DFT results

Formula, Case, Theory, Remark, Result
amorphous 3:2:1 indium-gallium-zinc oxide, "O atom (bonded to 1 In, 1 Ga and 1 Zn; 3.52 Å from the defect) at an O vacancy (charge +2; the missing O was bonded to 1 In, 2 Ga and 1 Zn; nearest metals In at 2.3 Å, Zn at 2.4 Å, Ga at 2.6 Å, Ga at 2.7 Å and Ga at 3.1 Å)", HSE06 on r2SCAN geometries, such values missed their lab check; a learned potential made the glass, NQCC C_Q for ¹⁷O 5.81 MHz
amorphous 1:1:2 indium-gallium-zinc oxide, "O atom (bonded to 1 In, 1 Ga and 2 Zn; 2.88 Å from the defect) at an O vacancy holding two H (charge +2; as one H on metal and a hydroxyl; the missing O was bonded to 1 In, 1 Ga and 2 Zn; nearest metals Zn at 2.0 Å, Zn at 2.0 Å, In at 2.2 Å, Ga at 2.4 Å and Zn at 3.4 Å)", HSE06 on r2SCAN geometries, such values missed their lab check; a learned potential made the glass, NQCC C_Q for ¹⁷O -2.77 MHz
amorphous In-Zn mixed oxide with a molar In-to-Zn ratio of 1:2, "O atom (bonded to 2 In and 2 Zn at 2.01 to 2.17 Å), quenched structure 6, no defects", r2SCAN with semicore states, such values missed their lab check; a learned potential made the glass, NQCC C_Q for ¹⁷O -1.20 MHz
amorphous In-Ga mixed oxide with a molar In-to-Ga ratio of 3:1, "O atom (bonded to 4 In; 3.80 Å from the defect) at an O vacancy holding one H (charge -1; as H on metal; the missing O was bonded to 4 In; nearest metals In at 1.7 Å, In at 2.3 Å, In at 2.4 Å, In at 2.7 Å and In at 3.2 Å)", HSE06 on r2SCAN geometries, "such values missed their lab check; a learned potential made the glass; it may ionize in a larger cell; metals trap two of the electrons, and in HSE06 such forms are almost never as stable as charge +1; the sign means little, as η is near 1", NQCC C_Q for ¹⁷O -2.68 MHz
amorphous Ga-Zn oxide (Ga:Zn = 2:1), "O atom (bonded to 2 Ga and 1 Zn; 3.71 Å from the defect) at interstitial H (charge -1; as a hydroxyl; nearest metals Zn at 2.3 Å, Ga at 2.5 Å, Ga at 3.1 Å, Zn at 3.4 Å and Ga at 3.4 Å)", LAK on r2SCAN geometries, such values missed their lab check; a learned potential made the glass; metals trap two of the electrons, NQCC C_Q for ¹⁷O 4.71 MHz
amorphous In-Ga-Zn oxide (In:Ga:Zn = 2:1:2), "O atom (bonded to 3 In and 1 Ga; 2.37 Å from the defect) at an O vacancy holding one H (charge -1; as H on metal; the missing O was bonded to 2 In and 1 Ga; nearest metals Ga at 1.6 Å, In at 1.6 Å, In at 2.8 Å, Ga at 3.2 Å and Zn at 3.5 Å)", r²SCAN, "such values missed their lab check; a learned potential made the glass; it may ionize in a larger cell; metals trap two of the electrons, and in HSE06 such forms are almost never as stable as charge +1", NQCC C_Q for ¹⁷O -1.21 MHz; EFG asymmetry parameter η 0.45
amorphous In-Ga mixed oxide with a molar In-to-Ga ratio of 1:5, "O atom (bonded to 3 Ga at 1.87 to 2.02 Å), quenched structure 7, no defects", r2SCAN with semicore states, such values missed their lab check; a learned potential made the glass, NQCC C_Q for ¹⁷O 6.73 MHz
amorphous Ga-Zn mixed oxide with a molar Ga-to-Zn ratio of 5:1, "O atom (of a hydroxyl; neighbours Ga at 1.82 Å (which has 4 O), Ga at 1.85 Å (4 O); H at 1.089 Å; 1.09 Å from the defect) at an O vacancy with two H 2.7 and 4.2 Å away (charge +2; as one H on metal and a hydroxyl; the missing O was bonded to 3 Ga; the metals nearest to the vacant site are Ga at 2.0 Å, Ga at 2.1 Å, Ga at 2.4 Å, Ga at 2.8 Å and Ga at 3.4 Å)", HSE06 on r2SCAN geometries, such values missed their lab check; a learned potential made the glass, NQCC C_Q for ¹⁷O 6.07 MHz; EFG asymmetry parameter η 0.30